{"compound": "Sc6TeSe5", "space_group": "C2/m", "method": "r²SCAN", "ρλ product along the least favorable axis [×10⁻¹⁶ Ω m²]": 28.0}
{"compound": "Ca4Ag3Au", "space_group": "Pmm2", "method": "r²SCAN", "ρλ product along the least favorable axis [×10⁻¹⁶ Ω m²]": 18.7}
{"compound": "LaFeNi4", "space_group": "P-6m2", "method": "r²SCAN", "ρλ product along the least favorable axis [×10⁻¹⁶ Ω m²]": 16.3, "current spin polarisation P [%]": 27}
{"compound": "Ca2MgAu4Sn3", "space_group": "P-4m2", "method": "r²SCAN", "ρλ product along the least favorable axis [×10⁻¹⁶ Ω m²]": 16.4}
{"compound": "Ti2NiC", "space_group": "Cmcm", "method": "r²SCAN", "ρλ product along the least favorable axis [×10⁻¹⁶ Ω m²]": 64.6}
{"compound": "SrHfCu10", "space_group": "Pmmm", "method": "r²SCAN", "ρλ product along the least favorable axis [×10⁻¹⁶ Ω m²]": 18.6}
{"compound": "Rh2CrSn", "space_group": "P4/mmm", "method": "r²SCAN", "ρλ product along the least favorable axis [×10⁻¹⁶ Ω m²]": 16.4}
{"compound": "SrCa3Pd", "space_group": "Amm2", "method": "r²SCAN", "ρλ product along the least favorable axis [×10⁻¹⁶ Ω m²]": 32.9}
{"compound": "Ti2ZnGa3", "space_group": "Cmmm", "method": "r²SCAN", "ρλ product along the least favorable axis [×10⁻¹⁶ Ω m²]": 18.0}
{"compound": "Y3Ni2Ga2", "space_group": "Pbcm", "method": "r²SCAN", "ρλ product along the least favorable axis [×10⁻¹⁶ Ω m²]": 27.8}
{"compound": "Mg3Pd2Au", "space_group": "P4/mmm", "method": "r²SCAN", "ρλ product along the least favorable axis [×10⁻¹⁶ Ω m²]": 10.8}
{"compound": "CoRh4Ir4", "space_group": "I4/mmm", "method": "r²SCAN", "ρλ product along the least favorable axis [×10⁻¹⁶ Ω m²]": 9.86}